First-principles data

Within PBE, SrAl2TiO6 (space group R32, #155) (using the SrAl2ZrO6 cell parameters) is found to have a calculated direct band gap of 1.930 eV.
Ag3Zn3Ge2 (space group Pmm2) (+0.8% biaxial strain in the (001) plane) was studied in r²SCAN, where its cell length a equals 4.639 angstrom, its lattice parameter b equals 5.835 angstrom, its c equals 4.912 angstrom, its volumetric mass density equals 8.305 g cm⁻³, its average distance from each atom to its closest neighbor equals 2.778 angstrom and its shortest Zn–neighbor distance in the first coordination shell equals 2.766 angstrom.
Within PBE, Cs2TeSe2 (space group Cmc2_1, #36) (+1.6% [010] uniaxial strain) is found to have a cell length a of 8.162 angstrom, a lattice parameter b of 12.07 angstrom, a c of 8.418 angstrom, a volumetric mass density of 4.418 g cm⁻³, an average distance from each atom to its closest neighbor of 3.034 angstrom and a shortest Cs–neighbor distance in the first coordination shell of 3.696 angstrom.
SnZnS2 (space group P-6m2) was studied in vdW-DF2, where its calculated Eg equals 0.67 eV.
Within SevenNet-0 (machine-learned potential), YMnAs2 (space group P4/nmm) is found to have an elastic stiffness constant C11 of 131.1 GPa, an elastic stiffness constant C12 of 73.17 GPa, an elastic stiffness constant C13 of 55.17 GPa, an elastic stiffness constant C33 of 141.7 GPa and an elastic stiffness constant C44 of -7.26 GPa.
MgZnO2 (space group R-3m) (+3% uniaxial strain along [11-20], other dimensions held) was studied in rigid-ion Morse (force field), where its E(ε) − E(0) equals 7.853 meV per atom and its σ_uniaxial (tensile > 0) equals 8.696 GPa.
Within PBEsol, InGaTe3 (space group P6_3/mmc, #194) is found to have an average volume per atom of 31.4 Å3/atom.
Within HSE06@PBE, Li2NbBiO6 (space group R-3, #148) is found to have a calculated Eg of 3.01 eV.